Simulation summary

## cubic Ho₄GaS₃ (space group Pm3̄m)
r²SCAN, with independent particles results
k_film(365 nm): 1.46
film n at 365 nm: 1.86